Computed values

| compound | system | method | mean distance from C to 3 Si neighbours (for the defect's C, 64-site cell, one k-point) [Å] | mean distance from O to 2 Si neighbours (for the defect's O, 64-site cell, one k-point) [Å] | net spin moment [μB] |
|---|---|---|---|---|---|
| silicon | C_i-O_i associate, charge state 0, Cs symmetry | DFT (r2SCAN) | 1.771 | 1.758 | 0 |